Simulation summary

crystal; system; method; remark; O 1s binding energy shift without final-state effects, relative to the O average in the defect-free film [eV]; initial-state O 1s core-level binding energy shift relative to the same atom in the defect-free structure [eV]
reduced-density amorphous InGaZnO4 (ρ = 5.53 g cm⁻³); "O atom (bonded to 2 In and 1 Ga; to 1 In, 1 Ga and 1 Zn without the defect; 2.53 Å from the defect) at an O vacancy holding one H (charge +1; as H on metal; the missing O was bonded to 2 In and 1 Zn; nearest metals In at 1.9 Å, In at 2.0 Å, In at 3.2 Å, Zn at 3.4 Å and In at 3.4 Å)"; r2SCAN; "not checked against measurements; a learned potential made the glass; includes a lasting rearrangement of the glass; without the cell's charged background, about 0.2 eV higher per unit of positive charge; with the core hole its sign may differ"; 0.38; 0.43